Calculated properties

When the band of the O-H stretch of OH bonded to Si (the lower in wavenumber of 2 such; one mode per cell) on amorphous Si2N2O surface carrying 1.7 × 10¹⁴ NH2, 3.4 × 10¹⁴ OH and 3.4 × 10¹⁴ NH per cm² (in-plane cell area of 1.2 nm²) is calculated with r2SCAN+rVV10 (remark: not checked against measurements; one small patch, and a learned potential made the glass), the infrared intensity per cell for polarization perpendicular to the surface is 15 km/mol.